HfZrSn2Se8 [P-1] was studied in revTPSS (remark: doubtful: it includes the strain energy of another functional's geometry), where its formation energy referenced to the C2/m phases of ZrSnSe4 and HfSnSe4 equals 0.192 meV per atom.